Formula & System & Functional & Remark & Result \\
\hline
(-111) facet of monoclinic HfO2 bearing 2.3 terminal and 2.3 bridging hydroxyl (OH) groups per square nanometer & reaction [C6H5N]H* + Hf(NMe2)4 → [C6H5N]Hf(NMe2)3* + HNMe2 (Hf(NMe2)4 = tetrakis(dimethylamido)hafnium) at a full inhibitor layer of aniline (bound by aniline + OH* → C6H6N* + H2O; 4.6 per nm²), less one molecule per cell,, surface cell area 1.31 nm², p = 10 Pa & transition-state theory on HSE06-D3(BJ)//r2SCAN+rVV10 & not checked against measurements; from a constrained structure, not a true saddle; with estimated vibrations & log10(k/s⁻¹) from the adsorbed state at 250 °C -32.4 \\
amorphous SiO2 with a methylated surface, used as a model of SiOCH, having 2.8 Si-CH3 and 1.4 OH per square nanometer & reaction Ru(tmm)(CO)3 → Ru(tmm)(CO)2* + CO (Ru(tmm)(CO)3 = tricarbonyl(trimethylenemethane)ruthenium) at a full inhibitor layer of (3-aminopropyl)triethoxysilane (bound by APTES + H* → SiC7H18NO2* + C2H6O; 0.7 per nm²), surface cell area 1.45 nm², p = 10 Pa & transition-state theory on ωB97M-V//r2SCAN+rVV10 & not checked against measurements; one patch of a glass that a learned potential made; the slab may have a lower form; with estimated vibrations & log10(k/s⁻¹) from the adsorbed state at 250 °C -3.4 \\
bare TiN(100) & reaction [C2H3O2]* + RuCpEt(CO)2 → [C2H3O2]Ru(C5H5)Et(CO)* + CO (RuCpEt(CO)2 = dicarbonyl(cyclopentadienyl)(ethyl)ruthenium) at a full inhibitor layer of acetic acid (bound by AcOH → C2H3O2* + ½ H2; 5.6 per nm²), 1.78 nm² cell, gas at 10 Pa & transition-state theory on rev-vdW-DF2//r2SCAN+rVV10 & not checked against measurements; from a constrained structure, not a true saddle; with estimated vibrations & log10(k/s⁻¹) from the adsorbed state at 250 °C -38.5 \\
bare W(110) & reaction [C4H9S]* + Mo(NtBu)2(NMe2)2 → NMe2* + [C4H9S]Mo(NtBu)2(NMe2) (Mo(NtBu)2(NMe2)2 = bis(tert-butylimido)bis(dimethylamido)molybdenum) at a full inhibitor layer of butanethiol (bound by BuSH → C4H9S* + ½ H2; 6.1 per nm²), less one molecule per cell,, 1.48 nm² cell, gas at 10 Pa & transition-state theory on rev-vdW-DF2//r2SCAN+rVV10 & not checked against measurements; from a constrained structure, not a true saddle; the reference layer relaxed to a lower form; with estimated vibrations & log10(k/s⁻¹) from the adsorbed state at 250 °C -65.5 \\
amorphous Al2O3 with 7.2 OH/nm² & reaction O-[C5H10F3Si]* + MoCl5 → O-MoCl4* + [C5H10F3Si]Cl at a full inhibitor layer of (dimethylamino)dimethyl(3,3,3-trifluoropropyl)silane (bound by SiMe2(C2H4CF3)(NMe2) + H* → SiC5H10F3* + C2H7N; 1.8 per nm²), surface cell area 1.11 nm², p = 10 Pa & transition-state theory on rev-vdW-DF2//r2SCAN+rVV10 & not checked against measurements; a higher saddle may lie on the way; an unconfirmed saddle; one patch of a glass that a learned potential made; other bonds change too; the slab has a lower form; with estimated vibrations & log10(k/s⁻¹) from the adsorbed state at 400 °C 4.9 \\
bare (0001) face of ruthenium & reaction HfCl4 → HfCl3* + Cl* at a full inhibitor layer of butylphosphonic acid (bound by BuPO3H2 → PC4H10O3* + ½ H2; 5.7 per nm²), less one molecule per cell,, surface cell area 1.57 nm², p = 10 Pa & transition-state theory on optB88-vdW//r2SCAN+rVV10 & not checked against measurements; from a constrained structure, not a true saddle; the inhibitors move aside, over an unknown barrier; the reference layer relaxed to a lower form; the top may be a constrained point on the way into the layer; with estimated vibrations & log10(k/s⁻¹) from the adsorbed state at 250 °C -5.8 \\
bare (111) face of copper & reaction Ru(PhEt)(Et-chd) → Ru(PhEt)* + Et-chd* (Ru(PhEt)(Et-chd) = (1-ethyl-1,4-cyclohexadiene)(ethylbenzene)ruthenium) at a full inhibitor layer of acetic acid (bound by AcOH → C2H3O2* + ½ H2; 6.7 per nm²), less one molecule per cell,, surface cell area 1.48 nm², p = 10 Pa & transition-state theory on optB88-vdW//r2SCAN+rVV10 & not checked against measurements; a surface atom is drawn up, over an unknown barrier; from a constrained structure, not a true saddle; the inhibitors move aside, over an unknown barrier; with estimated vibrations & log10(k/s⁻¹) from the adsorbed state at 250 °C -10.8 \\